Calculated properties

[GGA-PBEsol] delta-Ga3Ni5, +2% uniaxial strain along [001], other dimensions held: density of states within about 0.2 eV of the Fermi energy = 0.495 states/eV per atom, strain energy per atom = 3.514 meV per atom, axial stress under uniaxial loading (tensile positive) = 5.220 GPa
[LDA] ordered Sn0.5Ge0.5 (R-3m): total density of states (TDOS) at EF = 0.187 states/eV per atom
[r2SCAN+rVV10] Ga2BaH2 (P-3m1), +3% uniaxial strain along [0001]: density of states within about 0.2 eV of the Fermi energy = 0.053 states/eV per atom, strain energy per atom = 2.533 meV per atom, axial stress under uniaxial loading (tensile positive) = 1.754 GPa
[GGA-PBE] Ba3Ti2SnO9 (Cmmm), at 10 GPa: V/N = 12.8 Å³/atom